DFT results

r2SCAN molecular dynamics predicts that the recoil ejection of HfCl2 from the surface of (-111) facet of monoclinic HfO2, bare before replacement of O by 2 Cl at 5.3 nm⁻² (collective outward surface-normal recoil of 19.99 eV on HfCl2 with its co-shared ligands, 4 Hf-O and 2 Cl-Hf substrate bonds, Hf 5.73 Å below the highest atom, 1.31 nm² cell, 0 K, one trajectory, ejecta = kicked atoms and ligands that came along, less those that separated) (remark: may be off, as the trajectory didn't conserve energy well) has a F_restore on the departing fragment, t = 363.38 fs of 2.39 eV/Å, a F_restore on the departing fragment, t = 404.12 fs of -1.12 eV/Å, a F_restore on the departing fragment, t = 448.19 fs of -0.45 eV/Å and a F_restore on the departing fragment, t = 492.64 fs of -1.29 eV/Å.